Simulation summary

Compound & Symmetry & Functional & Result \\
\hline
CsKIrF6 & P312 & r²SCAN & average Bader charge of Cs 0.95 e; average Bader charge of K 0.91 e; average Bader charge of Ir 2.16 e; average Bader charge of F -0.67 e \\
Y2W2Ge2C & C2/m & r²SCAN & lightness (L*) 73; a* value -2; CIELAB yellow-blue coordinate b* 1; C*ab 2 \\